[PBEsol] h-Al2Ti, r2SCAN-relaxed structure, a < c < b: ballistic conductance per area (across the (111) plane) = 0.422 ×10¹⁵ S/m²